Simulation summary

Formula & Symmetry & Case & Theory & Surface energy [J/m2] \\
\hline
HfZrAsP & P-3m1 & (11-20) surface, 9.2 Å film & PBEsol & 1.91 \\